Calculated properties

At the ωB97M(2) with measured sublimation enthalpies level, the reaction MoH2Cp2(g) + 4 H2(g) → Mo(s) + 5 C2H4(g) (remark: the same calculation in ωB97M-V missed its lab check) shows an enthalpy change of the reaction at 298 K of 0.21 eV.
At the CCSD(T) with measured sublimation enthalpies level, the reaction Ir(CH2CHCH2)3(g) + 3/2 H2(g) → Ir(s) + 9/2 C2H4(g) shows an enthalpy change of the reaction at 298 K of 0.03 eV.